| compound | case | theory | remark | ionization potential [eV] |
|---|---|---|---|---|
| BiSb3Se6 | isolated sheet | RPBE | doubtful | 5.63 |
| InI | isolated sheet | HSE06 | - | 5.28 |
| SnO | isolated sheet | r2SCAN+D3(BJ) | - | 5.81 |
| TlI | isolated sheet | HSEsol | - | 5.62 |
| MoSe2 | isolated sheet, biaxial strain ε_∥ = -1% | r2SCAN | - | 5.52 |
| WMoS2Se2 | isolated sheet | r2SCAN | - | 5.69 |
| ZrPtS4 | isolated sheet | revPBE | - | 5.95 |
| MoTe2 | isolated sheet, in-plane uniaxial ε = +1.6%, ⊥ shortest lattice translation | PBE | - | 4.92 |
| CdI2 | sheet | HSE06@PBE | - | 6.84 |
| InTe | sheet | PBEsol+D3(BJ) | - | 5.53 |
| WMoS4 | sheet | PW91 | - | 5.86 |
| MoS2 | isolated sheet, in-plane uniaxial ε = +1.6%, ⊥ shortest lattice translation | LDA | - | 5.99 |